Calculated properties

vdW-DF2 predicts that 2,4-pentanedione (enol tautomer) on bare Cu(111) (not dissociated, surface concentration 1.14E14 cm-2) (remark: the same calculation in r2SCAN+rVV10 missed its lab check) has an adsorption energy (negative if bound) of -0.52 eV.
ωB97X-D3(BJ) predicts that gaseous Ru(Me-amd)2(CO) (Me-amd: N,N'-dimethylacetamidinate) has a dipole moment of 2.30 D.
r2SCAN meta-GGA predicts that an In atom (neighbours O at 2.04, 2.08, 2.11, 2.14 and 2.19 Å; nearest metal Ga at 2.93 Å; 3.88 Å from the defect) at an O vacancy (charge +2; the missing O was bonded to 1 In and 2 Ga; nearest metals In at 2.1 Å, Ga at 2.6 Å, Ga at 2.7 Å, Ga at 2.8 Å and Zn at 3.0 Å) in a-InGaZnO4 (remark: not checked against measurements; a learned potential made the glass; includes a lasting rearrangement of the glass; without the cell's charged background, about 0.2 eV higher per unit of positive charge; with the core hole its sign may differ) has an initial-state In 1s binding-energy shift (relative to its element's mean in the defect-free film) of -0.23 eV and an initial-state In 1s binding-energy shift (relative to the same atom without the defect) of -0.48 eV.
r2SCAN+rVV10 gives tetragonal P42/nmc ZrO2 with Ga substituting 6.25% of the cation sites and charge-compensating vacancies on 1.56% of the O sites (0% biaxial strain relative to the polar phase's (111) plane, lowest-energy orientation for this phase, one Zr30Ga2O63 SQS cell) a mean Born effective charge of Ga of 3.31 e, a mean Born effective charge of Zr of 5.39 e and a mean Born effective charge of O of -2.67 e.
DD-PBE0 + transition-state theory with r2SCAN prefactors gives an O vacancy in amorphous In-Zn oxide (In:Zn = 1:3) (153-atom sample no. 5) (remark: a learned potential made the glass; not checked against measurements) a log10 of the defect's diffusivity in cm²/s (charge +2, at 100 °C) of -16.3, a log10 of the defect's diffusivity in cm²/s (charge +2, at 200 °C) of -12.9, a log10 of the defect's diffusivity in cm²/s (charge +2, at 300 °C) of -10.8 and a log10 of the defect's diffusivity in cm²/s (charge +2, at 400 °C) of -9.2.
ωB97M-V//ωB97X-D3(BJ) predicts that gaseous TeF (name: tellurium monofluoride) has a Te 5p share of the orbital emptied by vertical ionization of 93 %, a F 2p share of the orbital emptied by vertical ionization of 6 % and a root-mean-square radius of the orbital emptied by vertical ionization of 1.6 Å.
ωB97M(2)//PBE0-D3(BJ) predicts that the gas-phase reaction GaCl2(NEtMe) → GaCl(NEtMe) + Cl (remark: not checked against measurements) has a bond dissociation enthalpy at 298 K of 424.1 kJ/mol.
harmonic transition-state theory on optB88-vdW//rev-vdW-DF2 gives the dissociation of cyclo[CH2CH2CHCHCH]* into CpH* and H* on the Co(0001) surface (remark: the same calculation in rev-vdW-DF2 missed its lab check on barriers) a log10 of the forward rate constant in s⁻¹ (200 °C) of 10.2, a log10 of the forward rate constant in s⁻¹ (300 °C) of 10.7, a log10 of the forward rate constant in s⁻¹ (400 °C) of 11.1 and a log10 of the backward rate constant in s⁻¹ (300 °C, per site at unit coverages) of 7.3.
HSE06 hybrid DFT predicts that vanadium (V, which isn't a vacancy) on Zn's site in wurtzite ZnO (space group P63mc) (charge +2, spin 1/2, about Cs symmetry) has a net spin on all the O atoms of 0.04 electrons, a net spin on all the V atoms of 0.94 electrons and a net spin on all the Zn atoms of 0.02 electrons.
transition-state theory on r2SCAN+rVV10 (no better than guessing on published processes) predicts that the initial uptake of MoF6 after the inhibitor acetic acid (100 Pa; a full layer wherever it stays) on uncovered W(110) vs. NH2/NH-terminated amorphous Si3N4 (4.3 and 4.3 per nm² respectively) (partial pressure of the precursor: 10 Pa) (remark: this method missed its lab check on sticking probabilities; first steps on ideal surfaces, not a film's selectivity; one patch of a glass that a learned potential made; the limits are for a further step that takes 1 s or no time; the slab has a lower form; this approach missed its lab check on selectivity; uptake on W(110) may be too low) has a lower limit of log10 of the uptake rate on W(110) over that on Si3N4 (250 °C) of -16.0, a lower limit of log10 of the uptake rate on W(110) over that on Si3N4 (400 °C) of -12.2, a upper limit of log10 of the uptake rate on W(110) over that on Si3N4 (250 °C) of 7.4 and a upper limit of log10 of the uptake rate on W(110) over that on Si3N4 (400 °C) of 7.6.
transition-state theory on HSE06-D3(BJ)//r2SCAN+rVV10 with a CCSD(T) cluster correction gives the reaction SiH3CH3(g) → SiH2CH3* + H* (dissociative adsorption; SiH2CH3 goes to the Ge atom and H to the Si atom) at two bonded surface atoms (bare Si and bare Ge) on otherwise hydrogen-covered silicon (110) surface (in-plane supercell area 1.25 nm²) (remark: r2SCAN+rVV10 missed its lab check on barriers) a log10 of the rate constant of crossing the barrier in s⁻¹ (from the adsorbed state, 800 °C) of 9.7 and a log10 of the rate constant of crossing the barrier in s⁻¹ (from the adsorbed state, 1000 °C) of 10.1.
r2SCAN+rVV10 predicts that the reaction Ni* + NbF5(g) → [1 Nb in Ni's place, with 3 F adsorbed]* + NiF2(g) at a top Ni atom (originally bonded to 5 O) on clean NiO(100) (1.38 nm² slab cell) (remark: not checked against measurements) has a reaction energy of the conversion of 1.07 eV.
DD-PBE0 on HSE06 geometries gives a vacancy of Si next to interstitial O in diamond cubic Si (space group Fd-3m) (charge +1, spin 1/2, about C2v symmetry, nucleus: Si with 4 Si at 2.36 Å, 5.74 Å from the atom with the most spin, mean of 4 alike) a net spin on the atom (in its Voronoi cell) of 0.012 electrons.
r2SCAN on r2SCAN+rVV10 geometries gives a surface Ir atom (bonded to O and 9 Ir, and to C of the adsorbate; 1.0 Å below the adsorbate-free surface's top heavy atom) beside intact adsorbed COS on (111) surface of iridium with 25% of its fcc hollows occupied by oxygen in a 2×2 superstructure (surface coverage 0.98 nm⁻²) (remark: at best metastable, as a reacted form is lower) a Bader charge of Ir (ground state) of 0.29 e and a Bader charge of Ir (with the core hole, counting its charge) of 0.12 e.
DFT (PBEsol) predicts that a single hafnium atom on the (110) face of molybdenum (remark: the same calculation in r2SCAN+rVV10 missed its lab check on metal adatoms) has an adsorption energy from the free atom (negative if bound) of -6.692 eV.
r2SCAN meta-GGA predicts that C54 TiSi2(001) under a thin melt-quenched TaN layer (layer of 45 atoms per nm², mean of 2 samples, 157 Å² surface cell, with a the shortest axis and c the longest) (remark: a learned potential made the layer; the bare face reconstructs in this cell) has a mean Si-N bond length between added atoms and the substrate of 1.79 Å, a mean Si-Ta bond length between added atoms and the substrate of 2.71 Å, a mean Ti-N bond length between added atoms and the substrate of 2.19 Å and a mean Ti-Ta bond length between added atoms and the substrate of 3.07 Å.
r2SCAN+rVV10 gives H2 adsorbed on a full inhibitor layer of acetic acid (bound by AcOH + OH* → C2H3O2* + H2O; 3.4 per nm²) on amorphous SiO2 with 4.1 OH per nm² (1.45 nm² cell) (remark: one patch of a glass that a learned potential made; the slab has a lower form) a shortest distance from the molecule's H to the surface's O of 2.68 Å and a net Bader charge of the adsorbed molecule of 0.00 e.
LAK on r2SCAN geometries gives an O atom (bonded to 2 In and 2 Zn; 2.83 Å from the defect) at an O vacancy holding two H (charge 0; as two H on metals; the missing O was bonded to 2 In and 1 Zn; nearest metals Zn at 1.9 Å, In at 2.0 Å, In at 2.1 Å, In at 3.1 Å and In at 3.4 Å) in amorphous In-Zn-O with In:Zn = 1:1 (remark: such values missed their lab check; a learned potential made the glass; includes a lasting rearrangement of the glass) a quadrupole coupling C_Q of ¹⁷O of 2.47 MHz.
B2GP-PLYP-D3(BJ)//ωB97X-D3(BJ) gives the gas-phase dissociative ionization e⁻ + SH(NEtMe) → S(NEtMe)⁺ + H + 2 e⁻ (remark: not checked against measurements) a thermochemical threshold energy at 0 K of 10.34 eV.
DFT (PBEsol) gives wurtzite AlN with Mg on 4.17% of the cation sites and Si on 4.17% of the cation sites (stress-free, one quasi-random Al44Mg2Si2N48 cell) a static permittivity perpendicular to c (at fixed strain) of 8.32 and a static permittivity along c (at fixed strain) of 9.85.
scalar-relativistic Hartree-Fock predicts that the ruthenium–barium neutral-atom pair in isolation (lowest state found, impact parameter b = 0, vs. Ecm) (remark: not checked against measurements) has a distance of closest approach (at 3000 eV) of 0.520 Å.
ωB97M-V/SMD//B3LYP-D4 predicts that the second transition state in the aqueous cleavage of the Si-F bond of Si(OH)F2-F by acid hydrolysis with H3O⁺ (3 further explicit waters, etchant at 1 mol/L, associative path; at this point: H transfer) has a Si-F Wiberg bond order (bond to the leaving group) of 0.60, an intrinsic atomic orbital charge on the central Si of 2.03 e and an intrinsic atomic orbital charge on the leaving F of -0.60 e.
B2GP-PLYP-D3(BJ)//ωB97X-D3(BJ) predicts that the gas-phase dissociative electron attachment e⁻ + SiH2MeCl → SiH2Me + Cl⁻ (remark: not checked against measurements) has a thermochemical threshold energy at 0 K of 1.23 eV.
LDA on r2SCAN+rVV10 geometries gives Ge substituting for Zr at the 180° domain wall on (010) in ferroelectric orthorhombic (Pca2_1) ZrO2 (tetragonal mode in phase across the wall, in-register polar layers, 0 charge state, defect position (0, 0, 0) in nonpolar parent cell units, one defect every 54 Å² of wall, non-crossing wall motion (O within its cation tetrahedron)) (remark: not checked against measurements; the wall slides freely from some places) a barrier for the wall to step through the defect (easier direction) of 0.082 eV, a barrier for the wall to step through the defect (harder direction) of 0.295 eV, a highest overall climb for the wall to pass the defect (easier direction) of 0.813 eV and a highest overall climb for the wall to pass the defect (harder direction) of 0.813 eV.
LAK on r2SCAN geometries gives an O atom (bonded to 2 In and 2 Zn at 1.96 to 2.21 Å) in amorphous InGaZnO_x (In/Ga/Zn molar ratio 5/1/6) (sample 1, generated by quenching, no defect introduced) (remark: such values missed their lab check; a learned potential made the glass) a quadrupole coupling C_Q of ¹⁷O of -1.76 MHz.
PBE0-D3(BJ)/SMD//B3LYP-D4 with 12 explicit outer waters predicts that the ligand exchange reaction [Pd(H2O)4]²⁺ + C2H3N3 → [Pd(C2H3N3)(H2O)3]²⁺ + H2O in water (ligand, in any protonation state: 1,2,4-triazole) (remark: the same calculation in ωB97M-V/SMD missed its lab check; the method's mean absolute error on like measurements is 2.2 log units; a structure keeps a stray imaginary mode) has a log10 of the binding constant at 25 °C of 9.6.
PBEsol ΔSCF on HSE06 geometries gives a Si atom (bonded to 4 O at 1.60 to 1.65 Å; 2.3 Å from the defect's centre; 0.3 Å into the amorphous InGaZnO4 from the interface) at interstitial H (charge +1; 1.8 Å into the amorphous SiO2 from the interface) in a stack of amorphous SiO2 on amorphous InGaZnO4 (remark: atoms' shifts narrowly missed their lab check; one small model of the interface; includes a wider rearrangement of the stack; the frozen core made Si's shifts 12% too large in test molecules; includes this model's interface dipole) a core-level Si 2p binding-energy shift (relative to the mean line inside the amorphous SiO2 without the defect) of -0.41 eV, an initial-state part of the Si 2p shift (relative to the mean line inside the amorphous SiO2 without the defect) of 0.10 eV and a final-state (screening) part of the Si 2p shift (relative to the mean line inside the amorphous SiO2 without the defect) of -0.51 eV.
rev-vdW-DF2 predicts that SiH4 adsorbed on the Rh(111) surface precovered with 7.0 × 10^14 Cl atoms/cm² (slab cell with a surface area of 1.01 nm²) (remark: an adsorbed state may be short-lived; it may split as it lands) has a shortest bond from adsorbate Si to surface Rh of 2.33 Å, a shortest bond from adsorbate H to surface Rh of 1.62 Å and a longest Si-H bond length within the adsorbate of 1.85 Å.
rev-vdW-DF2 predicts that CH3N(CH3)CH2C(CH2)O* ⟶ CH3N(CH3)CHC(CH2)O* + H* at the Ni-terminated (100) facet of δ-phase Ni2Si (lattice constants b < a < c) (remark: this method missed its lab check) has an activation barrier from the adsorbed reactant of 1.15 eV.
HSE06 + transition-state theory with a kT/h prefactor predicts that V_O defect in the interface region of a-HfO2 on a-InGaZnO4 (2.0 Å into the amorphous InGaZnO4 from interface 2, total charge +2, reaction: H in the O vacancy + H on a nearby anion → the vacancy + H2) (remark: one path at one site in one model; an end point may not be fully relaxed; may include a change elsewhere in the stack; a higher saddle may be missing; not checked against measurements) has a log10 of the zero-point-corrected reverse rate per second (at 125 °C) of 2.2 and a log10 of the zero-point-corrected reverse rate per second (at 400 °C) of 6.8.
ωB97M-V/SMD//B3LYP-D4 with no outer waters gives the aqueous species In(C4H4O6)(H2O)4⁺ (octahedral, singlet, ligand bound by 1 alcohol O and 1 carboxyl O, protonated at alcohol O and carboxyl O; ligand, in any protonation state: L-tartrate) a HOMO energy of -9.889 eV, a LUMO energy (may be a diffuse state) of 0.068 eV, a continuum solvation energy of -577.2 kJ/mol and a dipole moment (about the center of mass) of 27.63 D.
r2SCAN meta-GGA predicts that a carbon–hafnium defect pair (C_{O}–Hf_{Ga}) in β-gallia (charge -1, at a 6-fold site of Ga and a 4-fold site of O, C1 symmetry, atom: the defect's C, with 3 Ga and 1 Hf as neighbours) has a single-atom (Einstein) wavenumber (stiffest axis, with all other atoms held) of 894 cm-1, a single-atom (Einstein) wavenumber (middle axis, with all other atoms held) of 710 cm-1 and a single-atom (Einstein) wavenumber (softest axis, with all other atoms held) of 629 cm-1.